According to GGA-PBEsol, monoclinic Al2Ge2O7 (space group C2/c) has a shear modulus G of 60 GPa and an elastic modulus of 153 GPa.
At the r²SCAN+U level, FeAlTiO5 (space group Cm) shows a shear modulus G of 80 GPa and an elastic modulus of 209 GPa.
At the r²SCAN+rVV10 level, monoclinic KLi3Al4Se6 (space group C2/m) shows a shear modulus G of 21 GPa and an elastic modulus of 52 GPa.
According to r²SCAN+rVV10, triclinic Bi4O7 (space group P-1) has a shear modulus G of 43 GPa and an elastic modulus of 111 GPa.